According to r2SCAN-L, the tetragonal Sc2NiGa(110) surface (P4/mmm, no. 123) (thickness t = 6.8 Å) (remark: doubtful: it includes the strain energy of another functional's geometry) has a surface energy of 1.31 J/m². According to DFT (r2SCAN), Cs3Cd3SCl5Br3 (Cm) (middle pair) has a net spin moment of the cell of 2 μB, a largest spin moment on one atom of 0.708 μB and an interaction energy of the pair (negative for attraction) of -0.013 eV. According to PBEsol+DMFT, Sc3Mn2IrSn2Ge (Pm) has a largest lasting moment of a d shell in the paramagnet of 3.420 μB and a largest instantaneous moment of a d shell of 3.589 μB. At the SevenNet-l3i5 (machine-learned potential) level, the point defect Cu_Hg in tetragonal AgHg2GaTe4 (I-42m, no. 121) (1/8 substitution) shows a substitution energy of 0.17 eV. According to r2SCAN+SOC, a sheet of HfTiVSe6 (Cm) (1 layer) has a magnetic moment of 0.15 μB per atom. According to HSE03, tetragonal PtNiSi (P4/nmm, no. 129) has a density of states within about 0.4 eV of the Fermi level of 0.110 states/eV per atom. According to r2SCAN+rVV10, monoclinic Ir2I5Br (Cm, no. 8) (remark: doubtful) has a hole mass (harmonic mean over directions) of 1.635 m_e. At the DFT (r2SCAN) level, the half-Heusler TiNiSb(110) surface (thickness t = 10.4 Å) shows a surface energy of 1.15 J/m². According to hybrid DFT (HSE06), the tetragonal Co3Ga2Al(110) surface (P4/mmm, no. 123) (thickness t = 6.0 Å) has a work function of 4.71 eV. At the TASK level, tetragonal Fr2SnI4 (I4/mmm, no. 139) shows an electron effective mass of 0.19 electron masses. At the DFT (r2SCAN) level, the cubic CoPtZn2(110) surface (Fm-3m, no. 225) (thickness t = 4.2 Å) shows a magnetic moment of 0.48 μB per atom. At the r2SCAN+rVV10 level, the neutral point defect Ne_i in orthorhombic Y2Zn3Ge (Fmmm, no. 69) (36 atoms per supercell, pure elements as reference) (remark: doubtful: it includes the strain energy of another functional's geometry) shows a formation energy of 2.66 eV. At the DFT (r2SCAN) level, the neutral point defect V_Sr (site 1 of 2) in orthorhombic Sr3LaTaAl3O12 (Amm2, no. 38) (supercell of 40 atoms) shows a mean outward shift of the defect site's first shell of neighbours of 0.067 Å and a largest shift of a host atom of 0.084 Å. According to DFT (r2SCAN), a neutral C vacancy (site 2 of 3) in Ti5TaC5 (P-1) (33-atom cell) has a mean outward shift of the defect site's first shell of neighbours of 0.083 Å and a largest shift of a host atom of 0.100 Å. According to HSE12s, trigonal Hg2ZnTe3 (P3m1, no. 156) has a calculated smallest direct gap of 0.533 eV. According to r2SCAN+rVV10, the point defect Sn_Ta (site 2 of 2) in 6R-tantalum diselenide (1/8 substitution) has a density of states within about 0.4 eV of the Fermi level of 0.437 states/eV per atom. At the hybrid DFT (HSE06) level, a slab model of the (100) surface of Sc4Ga2O (~8 Å thick, indexed on the ordered crystal's axes) shows a calculated band gap of 0.00 eV. At the hybrid DFT (HSE06) level, Ca2MgZn3 (P63/mmc) shows a density of states within about 0.4 eV of the Fermi level of 0.435 states/eV per atom. According to PET-OMat-S (machine-learned potential), monoclinic ScBi2S4Cl (C2/m, no. 12) has a shear modulus (Hill average) of 18.80 GPa, a Young's modulus (Hill average) of 46.63 GPa, a Poisson's ratio (Hill average) of 0.240, a longitudinal speed of sound in a polycrystal of 3.268 km/s, a transverse speed of sound in a polycrystal of 1.911 km/s and an elastic Debye temperature of 215.0 K. According to DFT (PBEsol), orthorhombic Ba4La4SbAs3 (Amm2, no. 38) (remark: doubtful: it relaxed to a cell whose proportions differ from the given one's by over 8%) has a density of states within about 0.4 eV of the Fermi level of 0.989 states/eV per atom, a shear modulus (Hill average) of 16.38 GPa, a Young's modulus (Hill average) of 42.86 GPa, a highest zone-centre vibration of the computed cell of 143.3 cm⁻¹, an energy of mixing from BaLaSb and BaLaAs in the I4/mmm structure of 8.087 meV/atom and a Poisson's ratio (Hill average) of 0.309. According to HSE12s+SOC, the tetragonal MgZrSb(001) surface (I4/mmm, no. 139) (thickness t = 14.7 Å) has a density of states within about 0.2 eV of the Fermi level of 0.471 states/eV per atom. According to HSEsol, LaRhNiSnAs (P4/nmm) has a calculated band gap of 0.00 eV. At the DFT (LDA) level, the (110) surface of FeCoGaSi (F-43m) (5.9 Å film) shows a work function of 5.12 eV. According to evGW@r2SCAN, tetragonal CdRh2O4 (I4_1/amd, no. 141) has a calculated widest gap near the Fermi level of 2.015 eV and a calculated gap between filled and empty levels of 2.015 eV.